Calculated properties

Within r²SCAN, the rubidium thallium hafnium fluoride RbTlHfF6 (space group P312) is found to have a lowest optical phonon at the zone centre (negative if imaginary) of -35.61 cm⁻¹, a mean electronic relative permittivity of 2.145, a long-wavelength refractive index (mean over directions) of 1.465 and a birefringence (extraordinary less ordinary index) of -0.080.
NaBaAgSnS4 (space group I-4) (2 GPa) was studied in HSE06, where its theoretical band gap equals 2.3 eV.
the manganese niobium oxide MnNb2O6 (space group C2/m) was studied in PBEsol, where its hole mass (harmonic mean over directions) equals 1.064 m_e, its shear modulus (Hill average) equals 42.69 GPa, its Young's modulus (Hill average) equals 113.9 GPa, its largest spin moment on one atom equals 4.140 μB, its Poisson's ratio (Hill average) equals 0.334 and its longitudinal speed of sound in a polycrystal equals 5.848 km/s.
Within PBEsol, the yttrium indium sulfide YInS2 (space group R-3m) is found to have a formation energy of -1.4 eV per atom.